| crystal | system | functional | remark | relative weight of the specified vibration in the band [%] |
|---|---|---|---|---|
| OH-terminated α-cristobalite SiO2(101) with 4.9 single Si-OH groups per nm² | band of the bend of OH bonded to Si (mixed with the Si-O stretch of OH bonded to Si; motion of the slab's own bonds; 5 modes per cell) at the reacting site after the step O-HfCl3* + Me2NNH2 → O-HfCl2(NHNMe2)* + HCl (earlier: HfCl4 binds at O-H and loses Cl as HCl), 1.6 nm² cell | r2SCAN+rVV10 | the product may have lower forms | 49 |